r2SCAN+U predicts that orthorhombic Ce<sub>2</sub>TiO<sub>5</sub> (Pnma) has a heat of formation of -3.72 eV atom⁻¹. r2SCAN+rVV10 predicts that Li2PaI8 (C2/m) has a heat of formation of -0.98 eV atom⁻¹. r2SCAN predicts that tetragonal Hf<sub>2</sub>RuPdBi<sub>2</sub> (I-42d) has a heat of formation of -0.51 eV atom⁻¹. r2SCAN predicts that Y4GeAs2S (P2/m) has a heat of formation of -1.76 eV atom⁻¹.